{"compound": "theta-aluminum oxide", "system": "Al vacancy paired with N on the O site, charge -1, spin 1/2, on the Al site with 4 O at a mean 1.77 Å and the O site with 3 Al at a mean 1.79 Å, about C1 symmetry, nucleus: Al with 5 O at 1.82 to 1.97 Å and 1 N at 2.02 Å, part of the defect, 2.02 Å from the atom with the most spin", "method": "DD-PBE0 on HSE06 geometries", "remark": "this charge is never the stable one", "atomic spin population (Voronoi partitioning) [electrons]": 0.000}
{"compound": "monoclinic hafnia", "system": "Ti on the Hf site paired with S on the O site, charge +1, spin 1/2, on the O site with 3 Hf at a mean 2.08 Å, about C1 symmetry, nucleus: Hf with 6 O at 2.07 to 2.19 Å and 1 S at 2.49 Å, 2.49 Å from the atom with the most spin", "method": "DD-PBE0 on HSE06 geometries", "remark": "this charge is never the stable one", "atomic spin population (Voronoi partitioning) [electrons]": 0.000}
{"compound": "cubic Y2O3", "space_group": "Ia-3", "system": "interstitial O next to interstitial O, charge -1, spin 1/2, about C1 symmetry, nucleus: Y with 7 O at 2.23 to 2.37 Å, 2.26 Å from the atom with the most spin", "method": "DD-PBE0 on HSE06 geometries", "remark": "this charge is never the stable one", "atomic spin population (Voronoi partitioning) [electrons]": -0.009}
{"compound": "4H-silicon carbide", "system": "F interstitial paired with Cl on the C site, 4H polytype, charge +1, spin 1/2, on the hexagonal site of C, about C1 symmetry, nucleus: Si with 4 C at 1.88 to 1.90 Å and 1 Si at 2.63 Å, 2.63 Å from the atom with the most spin", "method": "DFT-HSE06", "atomic spin population (Voronoi partitioning) [electrons]": 0.054, "atomic s spin population ρs (PAW sphere) [electrons]": 0.004, "p-orbital spin population in the atom's PAW sphere [electrons]": 0.003, "Nd↑ − Nd↓ in the atom's PAW sphere [electrons]": 0.013}
{"compound": "hexagonal lanthana", "system": "Ge on the La site paired with F on the O site, charge +1, spin 1/2, on the O site with 6 La at a mean 2.73 Å, about Cs symmetry, nucleus: F with 5 La at 2.54 to 2.91 Å, part of the defect, 3.3 Å from the atom with the most spin", "method": "PBEsol on HSE06 geometries", "remark": "this charge is never the stable one", "atomic spin population (Voronoi partitioning) [electrons]": 0.015}
{"compound": "disilicon dinitride oxide", "space_group": "Cmc2_1", "system": "Cr on the Si site, charge +1, spin 1/2, about C1 symmetry, nucleus: Cr with 1 O at 1.70 Å and 3 N at 1.75 to 1.77 Å, part of the defect and with the most spin", "method": "r2SCAN on HSE06 geometries", "atomic spin population (Voronoi partitioning) [electrons]": 1.057}
{"compound": "zinc blende Si0.5Ge0.5", "space_group": "F-43m", "system": "Se on the Si site, an ordered alloy, charge +1, spin 1/2, about Td symmetry, nucleus: Si with 4 Ge at 2.40 Å, 5.92 Å from the atom with the most spin, mean of 12 alike", "method": "r2SCAN on HSE06 geometries", "atomic spin population (Voronoi partitioning) [electrons]": 0.009}
{"compound": "tetragonal rutile stannic oxide", "system": "N on the O site paired with N on the O site, charge +2, spin 1, about C1 symmetry, nucleus: Sn with 5 O at 2.00 to 2.06 Å and 1 N at 2.26 Å, 3.17 Å from the atom with the most spin", "method": "PBEsol on HSE06 geometries", "atomic spin population (Voronoi partitioning) [electrons]": 0.033}
{"compound": "diamond cubic Si", "space_group": "Fd-3m", "system": "Au on Si's site next to interstitial Fe, charge -1, spin 2, about Cs symmetry, nucleus: Si with 4 Si at 2.33 to 2.43 Å and 1 Fe at 2.41 Å, 2.41 Å from the atom with the most spin, mean of 2 alike", "method": "DFT-HSE06", "remark": "the ground state is unsure", "atomic spin population (Voronoi partitioning) [electrons]": 0.045, "atomic s spin population ρs (PAW sphere) [electrons]": -0.002, "p-orbital spin population in the atom's PAW sphere [electrons]": 0.012, "Nd↑ − Nd↓ in the atom's PAW sphere [electrons]": 0.005}
{"compound": "HfSiO4", "space_group": "I41/amd", "system": "F on O's site next to Y on Hf's site, charge -1, spin 1/2, about Cs symmetry, nucleus: Si with 4 O at 1.64 to 1.68 Å, 2.89 Å from the atom with the most spin", "method": "DD-PBE0 on HSE06 geometries", "remark": "this charge is never the stable one", "atomic spin population (Voronoi partitioning) [electrons]": 0.116}
{"compound": "indium(III) phosphide", "system": "O on the P site paired with N on the P site, charge 0, spin 1/2, about Cs symmetry, nucleus: P with 4 In at 2.55 to 2.63 Å, 2.63 Å from the atom with the most spin, mean of 2 alike", "method": "r2SCAN on HSE06 geometries", "atomic spin population (Voronoi partitioning) [electrons]": 0.072}
{"compound": "ZrSiO4", "space_group": "I41/amd", "system": "F on O's site, charge 0, spin 1/2, about Cs symmetry, nucleus: Si with 4 O at 1.62 to 1.63 Å, 3.54 Å from the atom with the most spin", "method": "r2SCAN on HSE06 geometries", "remark": "this charge is never the stable one", "atomic spin population (Voronoi partitioning) [electrons]": 0.002}
{"compound": "antiferrodistortive STO", "system": "Co on the Ti site, charge -1, spin 2, about C1 symmetry, nucleus: Ti with 6 O at 1.84 to 2.04 Å, 3.87 Å from the atom with the most spin, mean of 3 alike", "method": "r2SCAN on HSE06 geometries", "remark": "the ground state is unsure; some of the distortion may be the host's own", "atomic spin population (Voronoi partitioning) [electrons]": 0.013}
{"compound": "monoclinic zirconium dioxide", "system": "Ru on the Zr site, charge -3, spin 1/2, about C1 symmetry, nucleus: O with 2 Zr at 1.92 to 2.00 Å, 2.89 Å from the atom with the most spin", "method": "r2SCAN on HSE06 geometries", "remark": "this charge is never the stable one", "atomic spin population (Voronoi partitioning) [electrons]": 0.004}
{"compound": "ordered Hf0.5Zr0.5O2", "space_group": "Pc", "system": "Sr on the Hf site paired with Sc on the Hf site, polar orthorhombic phase, Hf and Zr in alternate (001) planes, charge 0, spin 1/2, about C1 symmetry, nucleus: Sc with 7 O at 2.02 to 2.27 Å, part of the defect, 3.75 Å from the atom with the most spin", "method": "PBEsol on HSE06 geometries", "remark": "a lower, rearranged state exists", "atomic spin population (Voronoi partitioning) [electrons]": 0.000}
{"compound": "beta-silicon nitride", "system": "Ag on the Si site, charge +1, spin 2, about Cs symmetry, nucleus: Si with 4 N at 1.71 to 1.76 Å, 1.76 Å from the atom with the most spin, the lower in axial coupling's size of 2 such", "method": "DFT-HSE06", "remark": "the ground state is unsure", "atomic spin population (Voronoi partitioning) [electrons]": 0.004, "atomic s spin population ρs (PAW sphere) [electrons]": -0.003, "p-orbital spin population in the atom's PAW sphere [electrons]": -0.007, "Nd↑ − Nd↓ in the atom's PAW sphere [electrons]": 0.007}
{"compound": "aluminum nitride", "system": "Ag on the Al site, charge +1, spin 3/2, about C3v symmetry, nucleus: Ag with 4 N at 2.12 to 2.13 Å, part of the defect and with the most spin", "method": "DFT-HSE06", "atomic spin population (Voronoi partitioning) [electrons]": 0.560, "atomic s spin population ρs (PAW sphere) [electrons]": -0.022, "p-orbital spin population in the atom's PAW sphere [electrons]": 0.051, "Nd↑ − Nd↓ in the atom's PAW sphere [electrons]": 0.461, "f-projected spin magnetization within the atom's PAW sphere [electrons]": 0.003}
{"compound": "carbon", "space_group": "Fd-3m", "system": "C interstitial paired with substitutional Ge, charge -1, spin 1/2, about Cs symmetry, nucleus: C with 3 C at 1.40 to 1.44 Å and 1 Ge at 1.81 Å, 1.4 Å from the atom with the most spin", "method": "r2SCAN on HSE06 geometries", "atomic spin population (Voronoi partitioning) [electrons]": -0.006}
{"compound": "germanium", "system": "Ti interstitial, at the measured lattice, charge +2, spin 1, about C3v symmetry, nucleus: Ge with 4 Ge at 2.44 to 2.45 Å, 6.19 Å from the atom with the most spin, mean of 6 alike", "method": "r2SCAN on HSE06 geometries", "remark": "a mean over unlike nuclei or directions", "atomic spin population (Voronoi partitioning) [electrons]": 0.004}
{"compound": "monoclinic gallium(III) oxide", "system": "In on the Ga site paired with Fe on the Ga site, charge 0, spin 5/2, on the Ga site with 6 O at a mean 2.00 Å and the Ga site with 6 O at a mean 2.00 Å, about C1 symmetry, nucleus: Fe with 6 O at 1.94 to 2.12 Å, part of the defect and with the most spin", "method": "r2SCAN on HSE06 geometries", "atomic spin population (Voronoi partitioning) [electrons]": 4.195}
{"compound": "gallium(III) nitride", "system": "W interstitial, charge +2, spin 1, about Cs symmetry, nucleus: Ga with 4 N at 1.91 to 2.00 Å, 2.86 Å from the atom with the most spin", "method": "PBEsol on HSE06 geometries", "atomic spin population (Voronoi partitioning) [electrons]": 0.020}
{"compound": "low quartz (silicon dioxide)", "system": "Cu interstitial paired with Zr on the Si site, charge 0, spin 1/2, about C1 symmetry, nucleus: Si with 4 O at 1.59 to 1.62 Å, 4.74 Å from the atom with the most spin", "method": "r2SCAN on HSE06 geometries", "remark": "this charge is never the stable one", "atomic spin population (Voronoi partitioning) [electrons]": 0.002}